[r2SCAN+rVV10//rev-vdW-DF2] the reaction Ru(C2H5)Cp(CO)2* → Ru(CH3CH)Cp(CO)2* + H* on Ru(10-15) precovered with 4.1 C2H5 per nm², 1.69 nm² cell (remark: the same calculation in rev-vdW-DF2 missed its lab check on clean surfaces' barriers; any barrier to entering the layer is left out): E_TS relative to the gas-phase reactant = -2.45 eV
[optB88-vdW//rev-vdW-DF2] the reaction Si2H6* → 2 SiH3* on Mo(110) precovered with 8.9 Cl per nm², 1.12 nm² cell (remark: the same calculation in rev-vdW-DF2 missed its lab check on clean surfaces' barriers; the layer rearranges into a higher form than its reference, and a lower one may exist; any barrier to entering the layer is left out; only an estimate, as no saddle converged): E_TS relative to the gas-phase reactant = 1.28 eV